DFT results

Crystal	Symmetry	System	Method	Remark	Result
VWB2	Amm2	at 10 GPa	HSE	without LO-TO splitting	highest optical phonon frequency at Γ 749 cm^-1
Sb1 Ta1 Ti1	#129	-	HSE12s	-	average volume per atom 18.5 Å³ per atom
La2 Si1 Zn1	#225	-	GGA-PBEsol	-	incompressibility 62 GPa
Al2 As2 In1 P1	#44	at 0.5 GPa	PET-MAD-S 1.6+D3(BJ) (machine-learned potential)	-	κl,avg (300 K) 26.01 W/(m·K); isotopically pure lattice thermal conductivity κ_pure at 300 K, averaged over x, y and z 26.06 W/(m·K)